{"compound": "HF2⁻-induced Si–O scission of SiF3-OSi(NH2)3 (SiON cluster model) in water", "system": "microsolvated by 3 extra waters, 1 mol/L etchant, associative route", "method": "ωB97M-V/SMD//B3LYP-D4", "remark": "this method missed its lab check", "electronic energy of the seventh transition state relative to the separated reactants (Si-O breaks) [kJ/mol]": -94.9, "electronic energy of the product complex relative to the isolated reactants [kJ/mol]": -142.2}